the RPA on the volume (on r2SCAN's orbitals) run on CaMoN₃ (C2/m) finished: V_RPA = 13.91 A^3/atom
r²SCAN run on Pd₅C₃Bi (Cm) finished: mean atomic volume = 14 A^3/atom
r2SCAN+U run on BaCuFeF₆ (P2₁/c) finished: site magnetic moment (max.) = 3.47 μB, volume magnetization μ0M = 0.00 T, ferromagnetic stabilization energy relative to the lowest competing magnetic order = -6 meV per magnetic atom
PBEsol+DMFT at 600 K with a fixed double counting run on Ni9Ge (P4/m), double counting: fixed, bands: pbesol, kelvin: 600 finished: magnetic-ion share of the DMFT DOS at the gap edge where that share is smaller (0 if gapless or if a wide band sets the gap) = 0.00 %
r2SCAN+rVV10 run on LiFeSe2 (P3m1) finished: site magnetic moment (max.) = 3.50 μB, volume magnetization μ0M = 0.00 T, ferromagnetic stabilization energy relative to the lowest competing magnetic order = -249 meV per magnetic atom
r2SCAN+U run on MnFeF₅ (Pmma) finished: site magnetic moment (max.) = 4.06 μB, volume magnetization μ0M = 0.00 T, ferromagnetic stabilization energy relative to the lowest competing magnetic order = -84.3 meV per magnetic atom
r²SCAN run on Cu₂Ga₅O₂N (P2₁/c) finished: mean atomic volume = 14 A^3/atom
r²SCAN run on Zn2WO5 (C2/c) finished: ΔHf = -2.0 eV atom⁻¹
r²SCAN run on MnNiGe (F-43m) finished: incompressibility = 119 GPa
PBEsol+DMFT at 600 K with a fixed double counting run on WMn2 (P63/mmc), double counting: fixed, bands: pbesol, kelvin: 600 finished: magnetic-ion share of the DMFT DOS at the gap edge where that share is smaller (0 if gapless or if a wide band sets the gap) = 0.00 %, mean long-time local moment on manganese in dynamical mean-field theory = 0.60 μB
r²SCAN run on Ba₃Ru₂O₉ (R3̄c) finished: mean atomic volume = 14 A^3/atom
r²SCAN run on Na₃Mg₂Hf₂O₆N (C2/m) finished: mean atomic volume = 11 A^3/atom
r²SCAN run on BaTi₂Se₅ (I4/mmm) finished: computed bandgap energy = 0.0 eV
r2SCAN+rVV10 run on IrMo₃Te₅ (P31m) finished: crystallographic density Dx = 7.62 g/cm^3, energy above the convex hull of competing phases = 359 meV per atom, E_coh = 4.19 eV atom⁻¹, electronic DOS g(EF) = 0.55 per eV per atom
r2SCAN+rVV10 run on Sr2CdO3 (P-3m1) finished: incompressibility = 112 GPa
r²SCAN run on ordered Ba₀.₄Sr₀.₆O (P1̄) finished: crystallographic density Dx = 5.46 g/cm^3, energy above the convex hull of competing phases = 24 meV per atom, E_coh = 5.23 eV atom⁻¹
r2SCAN+rVV10 run on Sn₃NbTe₅ (P312) finished: crystallographic density Dx = 6.26 g/cm^3, energy above the convex hull of competing phases = 45 meV per atom, E_coh = 3.62 eV atom⁻¹, electronic DOS g(EF) = 0.28 per eV per atom
HSEsol run on Cs2InSbCl6 (Fm-3m) finished: computed bandgap energy = 0.9 eV
GGA-PBEsol run on MoPt2-type CrNi₂ (Immm) (remark: the magnetic order is undecided) finished: site magnetic moment (max.) = 0.74 μB, volume magnetization μ0M = 0.00 T, magnitude of the spin polarization at the Fermi level = 0.00 %, ferromagnetic stabilization energy relative to the lowest competing magnetic order = -3 meV per magnetic atom
GGA-PBEsol run on ZrNb3Fe8 (P3m1) (remark: the magnetic order is undecided) finished: magnetization M = 0.1 μ_B/atom
r²SCAN run on TeSeO₄ (Ima2), (100) slab finished: surface energy per unit area = 0.4 J m⁻²
r²SCAN run on Ag₄CdFe₂SnO₈ (P1) finished: mean atomic volume = 14 A^3/atom
AMSET (on r2SCAN's bands) run on Bi₂Mg₉Te₆ (I2₁3), light: 520, lifetime: 1, gap: HSE06, bands: semilocal finished: electron mobility in the cell = 157.6 cm²/(V s), hole mobility in the cell = 5.1 cm²/(V s)
r²SCAN run on W2Be2C3 (R-3m), (0001) surface finished: surface energy per unit area = 1.4 J m⁻²